crystal, space group, case, functional, result
Pb7SSe2Te4, P1, -, DFT-LDA, theoretical widest band gap in the vicinity of the Fermi level 0.304 eV; theoretical occupied-unoccupied gap 0.304 eV
In4Ni2Sc3, P-6, "neutral antisite Ni on the In sublattice (NiIn) (11-fold site), 27-atom cell, μi = μi(pure element)", SevenNet-l3i5 (machine-learned potential), E_f 0.23 eV
LaPdP, P63/mmc, "(11-20) surface, 6.3 Å film", HISS, theoretical energy band gap 0.50 eV
VHfO4, P2/c, "(010) surface, film thickness 5.1 Å", r²SCAN+D3(BJ)-ATM, electron affinity 4.92 eV